r²SCAN predicts that neutral V(Ba) in tetragonal Al2 Ba1 Sn2 (space group I4/mmm) (25-atom cell, from the pure elements) (remark: doubtful: it includes the strain energy of another functional's geometry) has a ΔE_f of 2.77 eV.

MACE-MPA-0 (machine-learned potential) gives a neutral Zn vacancy (14-fold site) in Cu4Zn8Sn (space group C2/m) (26-atom cell, from the pure elements) a ΔE_f of 0.50 eV.

optB86b-vdW gives a sheet of AcFBrI (space group R3m) (1 layer) (remark: doubtful) an electron affinity (EA) of 3.13 eV.

r²SCAN predicts that neutral P(As) (next to 4 Nb and 2 Ta) in monoclinic As3 Nb4 P3 Ta2 (space group C2) (36-atom cell) has an average outward displacement of the defect's nearest neighbors of -0.043 Å and a maximum displacement of a host atom from its unrelaxed position of 0.044 Å.